We ran DFT (LDA) on cubic WO3 (P = 10 GPa) (remark: doubtful) and found that its hole mass (harmonic mean over directions) is 1.627 m_e.
When NaBaHgBi [No. 216] (+0.5% (111) biaxial strain) is calculated with LMBJ (remark: doubtful), the hole mass (harmonic mean over directions) is 0.699 m_e.
We ran r²SCAN+D3(BJ) on BiAsSe3 [R3m] and found that its hole mass (harmonic mean over directions) is 0.722 m_e.
When CuBr [P63mc] (at 3 GPa) is calculated with GLLB-SC, the hole mass (harmonic mean over directions) is 0.658 m_e. When CuBr (F-43m) at ambient pressure is measured, the hole mass is 1.4 m_e (weighted average).
We ran DFT-PBEsol on CaH4O2Br2 [No. 12] and found that its hole mass (harmonic mean over directions) is 1.554 m_e.
We ran r²SCAN+D3(BJ) on gamma-glycine (C2H5NO2) [No. 144] (remark: doubtful) and found that its hole mass (harmonic mean over directions) is 5.035 m_e.
We ran DFT (LDA) on Sb2STe2 [No. 8] and found that its hole mass (harmonic mean over directions) is 0.357 m_e.
When HfPtS4 [P1] (at 1.5 GPa) is calculated with r²SCAN+rVV10, the hole mass (harmonic mean over directions) is 0.956 m_e.
When Al4SnSb2Se [No. 121] (same cell size and shape as Ga4SnSb2Se) is calculated with SCAN, the hole mass (harmonic mean over directions) is 0.280 m_e.
We ran DFT-r2SCAN on BiSbOSe2 [Cmc21] and found that its hole mass (harmonic mean over directions) is 0.495 m_e.
When Cu2NbVO6 [No. 146] (under uniaxial strain of -3% in the [0001] direction) is calculated with EV93 (remark: doubtful), the hole mass (harmonic mean over directions) is 3.147 m_e.
We ran DFT-r2SCAN on LiMgFeO3 [No. 44] (under uniaxial strain of -0.75% in the [001] direction) (remark: doubtful) and found that its hole mass (harmonic mean over directions) is 1.472 m_e.
When RbK2Cu3Sb2 [No. 166] is calculated with DFT-r2SCAN, the hole mass (harmonic mean over directions) is 0.647 m_e, the shear modulus (Hill average) is 11.61 GPa, the Young's modulus (Hill average) is 29.64 GPa, the elastic constant C11 is 36.19 GPa and the elastic constant C12 is 13.43 GPa.
When Cu2MgCl4 [No. 39] (P = 2 GPa) is calculated with DFT-r2SCAN (remark: doubtful: this method may have relaxed the cell to another structure than the given one), the hole mass (harmonic mean over directions) is 1.830 m_e.
When BeCdSi2As4 [No. 82] is calculated with SCAN, the hole mass (harmonic mean over directions) is 0.219 m_e.
When C10H4F3NO2S [P21/c] is calculated with DFT (LDA) (remark: doubtful), the hole mass (harmonic mean over directions) is 5.461 m_e.